Within BEEF-vdW on rev-vdW-DF2 geometries, an ordered monolayer of the amine C18H39N (R-NH2 → RNH2*, R = octadecyl) on bare rutile TiO2(110) (2.61 molecules per nm², 1 per cell) (remark: not checked against measurements; sensitive to the slab's thickness) is found to have a ΔE_rxn per molecule (vs uncoated surface + gas, negative if favourable) of -2.16 eV.
An ordered monolayer of the amine C8H19N (R-NH2 → RNH2*, R = octyl) on Ag(111) (clean surface) (coverage 4.63 molecules nm⁻², 1 per surface cell) was studied in r²SCAN+rVV10 on rev-vdW-DF2 geometries (remark: not checked against measurements), where its ΔE_rxn per molecule (vs uncoated surface + gas, negative if favourable) equals -1.13 eV and its work function of the unfunctionalized surface equals 4.53 eV.
Within rev-vdW-DF2, an ordered monolayer of the phosphonic acid C18H39O3P (R-PO(OH)2 → RPO3H* + ½ H2, R = octadecyl) on bare Co(0001) (4.76 molecules per nm², 1 per cell) (remark: not checked against measurements) is found to have a ΔE_rxn per molecule (vs uncoated surface + gas, negative if favourable) of -3.15 eV, an area-normalized reaction energy with respect to the uncoated substrate and the vapor (negative values favorable) of -15.0 eV/nm² and a work function of the unfunctionalized surface of 5.23 eV.
Within r²SCAN+rVV10 on rev-vdW-DF2 geometries, an ordered monolayer of the carboxylic acid C12H24O2 (R-COOH → RCOO* + ½ H2, R = undecyl) on Rh(111) (clean surface) (coverage 4.02 molecules nm⁻², 1 per surface cell) (remark: not checked against measurements) is found to have a ΔE_rxn per molecule (vs uncoated surface + gas, negative if favourable) of -1.90 eV and a work function of the unfunctionalized surface of 5.24 eV.
An ordered monolayer of the phosphonic acid C18H39O3P (R-PO(OH)2 → RPO3* + H2, R = octadecyl) on Al(111) (clean surface) (coverage 4.84 molecules nm⁻², 1 per surface cell) was studied in BEEF-vdW on rev-vdW-DF2 geometries (remark: not checked against measurements; a thicker slab binds a little more weakly; the molecules pull a cation off the surface, and may etch it), where its ΔE_rxn per molecule (vs uncoated surface + gas, negative if favourable) equals -4.73 eV.
Within BEEF-vdW on rev-vdW-DF2 geometries, an ordered monolayer of the thiol C6H5F9S (R-SH → RS* + H*, R = 1H,1H,2H,2H-perfluorohexyl, H* on a surface anion) on bare (10-10)-oriented AlN surface (coverage 2.16 molecules nm⁻², 1 per surface cell) (remark: not checked against measurements) is found to have a ΔE_rxn per molecule (vs uncoated surface + gas, negative if favourable) of -3.25 eV.
An ordered monolayer of the carboxylic acid C12H24O3 (R-COOH → RCOO* + ½ H2, R = 11-hydroxyundecyl) on bare (100)-oriented TiN surface (coverage 4.48 molecules nm⁻², 2 per surface cell) was studied in r²SCAN+rVV10 on rev-vdW-DF2 geometries (remark: not checked against measurements), where its ΔE_rxn per molecule (vs uncoated surface + gas, negative if favourable) equals -3.50 eV and its work function of the unfunctionalized surface equals 2.78 eV.
Within optB88-vdW on rev-vdW-DF2 geometries, an ordered monolayer of the carboxylic acid C13H23F3O2 (R-COOH → RCOO* + ½ H2, R = 12,12,12-trifluorododecyl) on bare Pt(111) (3.75 molecules per nm², 1 per cell) (remark: not checked against measurements) is found to have a ΔE_rxn per molecule (vs uncoated surface + gas, negative if favourable) of -1.73 eV.
Within optB88-vdW on rev-vdW-DF2 geometries, an ordered monolayer of the phosphonic acid C11H25O3P (R-PO(OH)2 → RPO3H* + H*, R = undecyl, H* on a surface anion) on bare rutile SnO2(110) (2.33 molecules per nm², 1 per cell) (remark: not checked against measurements; sensitive to the slab's thickness; protons moved, so the layer isn't quite the equation's product) is found to have a ΔE_rxn per molecule (vs uncoated surface + gas, negative if favourable) of -4.91 eV.
Within BEEF-vdW on rev-vdW-DF2 geometries, an ordered monolayer of the alcohol C10H5F17O (R-OH → RO* + ½ H2, R = 1H,1H,2H,2H-perfluorodecyl) on Ir(111) (clean surface) (coverage 2.24 molecules nm⁻², 1 per surface cell) (remark: not checked against measurements; a thicker slab probably binds a little more strongly) is found to have a ΔE_rxn per molecule (vs uncoated surface + gas, negative if favourable) of -0.42 eV.
Within optB88-vdW on rev-vdW-DF2 geometries, an ordered monolayer of the alkyne C14H26 (R-C≡CH → RCC* + ½ H2, R = dodecyl) on Ni(111) (clean surface) (coverage 4.81 molecules nm⁻², 1 per surface cell) (remark: not checked against measurements) is found to have a ΔE_rxn per molecule (vs uncoated surface + gas, negative if favourable) of -3.01 eV.
Within rev-vdW-DF2, an ordered monolayer of the sulfonic acid C18H38O3S (R-SO3H → RSO3* + H*, R = octadecyl, H* on a surface anion) on bare wurtzite ZnO(10-10) (2.39 molecules per nm², 2 per cell) (remark: not checked against measurements) is found to have a ΔE_rxn per molecule (vs uncoated surface + gas, negative if favourable) of -4.08 eV and an area-normalized reaction energy with respect to the uncoated substrate and the vapor (negative values favorable) of -9.7 eV/nm².
An ordered monolayer of the amine C4H11N (R-NH2 → RNH2*, R = butyl) on Au(111) (clean surface) (coverage 3.92 molecules nm⁻², 2 per surface cell) was studied in BEEF-vdW on rev-vdW-DF2 geometries (remark: not checked against measurements; without the herringbone reconstruction; not every molecule is bonded to the surface), where its ΔE_rxn per molecule (vs uncoated surface + gas, negative if favourable) equals -0.56 eV.
Within optB88-vdW on rev-vdW-DF2 geometries, an ordered monolayer of the thiol C11H25NS (R-SH → RS* + H*, R = 11-aminoundecyl, H* on a surface anion) on bare monoclinic WO3(001) (3.69 molecules per nm², 2 per cell) (remark: not checked against measurements; protons moved, so the layer isn't quite the equation's product) is found to have a ΔE_rxn per molecule (vs uncoated surface + gas, negative if favourable) of -2.32 eV.
An ordered monolayer of the alcohol C10H5F17O (R-OH → RO* + H*, R = 1H,1H,2H,2H-perfluorodecyl, H* on a surface anion) on uncoated rutile-phase GeO₂(110) (coverage 2.24 molecules nm⁻², 2 per surface cell) was studied in rev-vdW-DF2 (remark: not checked against measurements; sensitive to the slab's thickness), where its ΔE_rxn per molecule (vs uncoated surface + gas, negative if favourable) equals -2.12 eV and its area-normalized reaction energy with respect to the uncoated substrate and the vapor (negative values favorable) equals -4.7 eV/nm².
Within rev-vdW-DF2, an ordered monolayer of the phosphonic acid C11H25O3P (R-PO(OH)2 → RPO3H* + ½ H2, R = undecyl) on Ta(110) (clean surface) (coverage 3.72 molecules nm⁻², 2 per surface cell) (remark: not checked against measurements) is found to have a ΔE_rxn per molecule (vs uncoated surface + gas, negative if favourable) of -3.96 eV, an area-normalized reaction energy with respect to the uncoated substrate and the vapor (negative values favorable) of -14.7 eV/nm² and a work function of the unfunctionalized surface of 5.02 eV.
An ordered monolayer of the carboxylic acid C9H18O2 (R-COOH → RCOO* + ½ H2, R = octyl) on bare Pd(111) (5.09 molecules per nm², 1 per cell) was studied in r²SCAN+rVV10 on rev-vdW-DF2 geometries (remark: not checked against measurements; r2SCAN+rVV10's magnetism here may be an artefact), where its ΔE_rxn per molecule (vs uncoated surface + gas, negative if favourable) equals -1.00 eV and its work function of the unfunctionalized surface equals 5.34 eV.
Within rev-vdW-DF2, an ordered monolayer of the amine C10H6F17N (R-NH2 → RNH2*, R = 1H,1H,2H,2H-perfluorodecyl) on bare (100)-oriented MgO surface (coverage 2.84 molecules nm⁻², 1 per surface cell) (remark: not checked against measurements) is found to have a ΔE_rxn per molecule (vs uncoated surface + gas, negative if favourable) of -1.41 eV and an area-normalized reaction energy with respect to the uncoated substrate and the vapor (negative values favorable) of -4.0 eV/nm².
Within r²SCAN+rVV10 on rev-vdW-DF2 geometries, an ordered monolayer of the thiol C6H6S (R-SH → RS* + ½ H2, R = phenyl) on Re(0001) (clean surface) (coverage 5.08 molecules nm⁻², 2 per surface cell) (remark: not checked against measurements) is found to have a ΔE_rxn per molecule (vs uncoated surface + gas, negative if favourable) of -2.40 eV and a work function of the unfunctionalized surface of 5.17 eV.
Within rev-vdW-DF2, an ordered monolayer of the phosphonic acid C11H26NO3P (R-PO(OH)2 → RPO3H* + ½ H2, R = 11-aminoundecyl) on Cu(100) (clean surface) (coverage 4.51 molecules nm⁻², 2 per surface cell) (remark: not checked against measurements) is found to have a ΔE_rxn per molecule (vs uncoated surface + gas, negative if favourable) of -2.68 eV, an area-normalized reaction energy with respect to the uncoated substrate and the vapor (negative values favorable) of -12.1 eV/nm² and a work function of the unfunctionalized surface of 4.81 eV.
An ordered monolayer of the carboxylic acid C13H26O2 (R-COOH → RCOO* + ½ H2, R = dodecyl) on Ru(10-10) (clean surface) (coverage 3.49 molecules nm⁻², 2 per surface cell) was studied in rev-vdW-DF2 (remark: not checked against measurements), where its ΔE_rxn per molecule (vs uncoated surface + gas, negative if favourable) equals -2.72 eV, its area-normalized reaction energy with respect to the uncoated substrate and the vapor (negative values favorable) equals -9.5 eV/nm² and its work function of the unfunctionalized surface equals 5.03 eV.
Within r²SCAN+rVV10 on rev-vdW-DF2 geometries, an ordered monolayer of the phosphonic acid C4H11O3P (R-PO(OH)2 → RPO3H* + ½ H2, R = butyl) on bare (100)-oriented ZrN surface (coverage 3.18 molecules nm⁻², 1 per surface cell) (remark: not checked against measurements) is found to have a ΔE_rxn per molecule (vs uncoated surface + gas, negative if favourable) of -4.48 eV and a work function of the unfunctionalized surface of 2.28 eV.
Within rev-vdW-DF2, an ordered monolayer of the amine C4H11N (R-NH2 → RNH2*, R = butyl) on bare TiC(100) (3.57 molecules per nm², 1 per cell) (remark: not checked against measurements) is found to have a ΔE_rxn per molecule (vs uncoated surface + gas, negative if favourable) of -1.15 eV, an area-normalized reaction energy with respect to the uncoated substrate and the vapor (negative values favorable) of -4.1 eV/nm² and a work function of the unfunctionalized surface of 4.68 eV.
An ordered monolayer of the aminosilane C10H16F9NSi (O-H* + R-SiMe2(NMe2) → O-SiMe2R* + HNMe2, R = 1H,1H,2H,2H-perfluorohexyl) on β-Si₃N₄(0001) terminated with 6.0 OH nm⁻² and 6.0 NH nm⁻² (coverage 2 molecules nm⁻², 1 per surface cell) was studied in BEEF-vdW on rev-vdW-DF2 geometries (remark: not checked against measurements; the uncoated surface has a lower, rebuilt form), where its ΔE_rxn per molecule (vs uncoated surface + gas, negative if favourable) equals -1.29 eV.
Within rev-vdW-DF2, an ordered monolayer of the thiol C7H8S (R-SH → RS* + ½ H2, R = benzyl) on Mo(110) (clean surface) (coverage 4.77 molecules nm⁻², 2 per surface cell) (remark: not checked against measurements) is found to have a ΔE_rxn per molecule (vs uncoated surface + gas, negative if favourable) of -2.77 eV, an area-normalized reaction energy with respect to the uncoated substrate and the vapor (negative values favorable) of -13.2 eV/nm² and a work function of the unfunctionalized surface of 4.85 eV.
Within optB88-vdW on rev-vdW-DF2 geometries, an ordered monolayer of the thiol C12H10S (R-SH → RS* + ½ H2, R = biphenyl-4-yl) on bare NiAl(110) (3.46 molecules per nm², 2 per cell) (remark: not checked against measurements) is found to have a ΔE_rxn per molecule (vs uncoated surface + gas, negative if favourable) of -1.92 eV.
An ordered monolayer of C6H6O (R-OH → RO* + H*, R = phenyl, H* on a surface anion) on bare tetragonal SrTiO3(001), TiO2-ended (coverage 3.3 molecules nm⁻², 1 per surface cell) was studied in rev-vdW-DF2 (remark: not checked against measurements), where its ΔE_rxn per molecule (vs uncoated surface + gas, negative if favourable) equals -1.71 eV and its area-normalized reaction energy with respect to the uncoated substrate and the vapor (negative values favorable) equals -5.6 eV/nm².
An ordered monolayer of the sulfonic acid C4H10O3S (R-SO3H → RSO3* + H*, R = butyl, H* on a surface anion) on unpassivated (010) face of β-Ga₂O₃ (coverage 1.46 molecules nm⁻², 1 per surface cell) was studied in r²SCAN+rVV10 on rev-vdW-DF2 geometries (remark: not checked against measurements; the uncoated surface has a lower, rebuilt form), where its ΔE_rxn per molecule (vs uncoated surface + gas, negative if favourable) equals -4.12 eV.
An ordered monolayer of the thiol C18H38S (R-SH → RS* + ½ H2, R = octadecyl) on bare WC(0001), ending in W (coverage 4.55 molecules nm⁻², 1 per surface cell) was studied in optB88-vdW on rev-vdW-DF2 geometries (remark: not checked against measurements), where its ΔE_rxn per molecule (vs uncoated surface + gas, negative if favourable) equals -4.50 eV.
An ordered monolayer of the silanetriol C11H27NO3Si (O-H* + R-Si(OH)3 → O-Si(OH)2R* + H2O, R = 11-aminoundecyl) on 4H-SiC(0001), with one OH on each top Si atom (4.07 molecules per nm², 1 per cell) was studied in BEEF-vdW on rev-vdW-DF2 geometries (remark: not checked against measurements; on the hexagonally stacked one of this polytype's two terraces; the silanes aren't cross-linked), where its ΔE_rxn per molecule (vs uncoated surface + gas, negative if favourable) equals -0.75 eV.
Within BEEF-vdW on rev-vdW-DF2 geometries, an ordered monolayer of the carboxylic acid C7HF5O2 (R-COOH → RCOO* + H*, R = pentafluorophenyl, H* on a surface anion) on alpha-phase Al₂O₃ with a clean exposed (0001) plane (coverage 3.41 molecules nm⁻², 2 per surface cell) (remark: not checked against measurements) is found to have a ΔE_rxn per molecule (vs uncoated surface + gas, negative if favourable) of -2.58 eV.
Within optB88-vdW on rev-vdW-DF2 geometries, an ordered monolayer of the carboxylic acid C19H38O2 (R-COOH → RCOO* + ½ H2, R = octadecyl) on bare CoSi2(111), ending in a Si-Co-Si trilayer (coverage 4.1 molecules nm⁻², 2 per surface cell) (remark: not checked against measurements) is found to have a ΔE_rxn per molecule (vs uncoated surface + gas, negative if favourable) of -3.28 eV.